| formula | case | theory | remark | result |
|---|---|---|---|---|
| OH/NH-terminated β-Si3N4(0001) with 6.0 OH nm⁻² and 6.0 NH nm⁻² | N atom (in C12H33HfN4; bonded to H, 2 C and Hf) of reacted Hf(NEtMe)4 (turned into C12H33HfN4 (with H from the slab, on O)), coverage = 0.67/nm2 | HSE06 ΔSCF on r2SCAN+rVV10 geometries | its lab check passed, but had no case like this; the surface is metastable, as it has a lower form; other products may be lower | N 1s core-level binding energy (CLBE, from the surface's pre-adsorption vacuum level, aligned to one measured peak) 405.61 eV; binding energy offset of the nitrogen 1s photoemission peak from the substrate's own peak 2.70 eV |
| amorphous HfO2 with 6.7 OH per nm² | N atom (in C4H13HfN2O; bonded to 2 C and Hf) of the adsorbed product of the step O-Hf(NMe2)3* + H2O → O-Hf(NMe2)2(OH)* + HNMe2 (earlier: Hf(NMe2)4 binds at O-H and loses NMe2 as HNMe2), coverage 0.84 per nm² | HSE06 ΔSCF on r2SCAN+rVV10 geometries | its lab check passed, but had no case like this; one small patch, and a learned potential made the glass; the product may have lower forms | N 1s core-level binding energy (CLBE, from the surface's pre-adsorption vacuum level, aligned to one measured peak) 402.45 eV |
| amorphous SiO2 with 4.1 F per nm² | N atom (bonded to 2 C and Hf, and to Si of the surface) of intact adsorbed Hf(NEt2)4, coverage 0.69 per nm² | HSE06 ΔSCF on r2SCAN+rVV10 geometries | its lab check passed, but had no case like this; one small patch, and a learned potential made the glass; the surface is metastable, as it has a lower form | N 1s core-level binding energy (CLBE, from the surface's pre-adsorption vacuum level, aligned to one measured peak) 404.86 eV |
| Si(100)-(2×1) with every dimer capped by one OH and one H, the OH groups aligned on one side of the row | N atom (in a molecule with no bond to the surface; bonded to N and C; accepting an H bond from O) of intact adsorbed benzotriazole, coverage = 0.85/nm2 | HSE06 ΔSCF on r2SCAN+rVV10 geometries | its lab check passed, but had no case like this; the surface is metastable, as it has a lower form; less sure, as electrons probably drifted into a level that the hole pulls down | N 1s core-level binding energy (CLBE, from the surface's pre-adsorption vacuum level, aligned to one measured peak) 405.02 eV |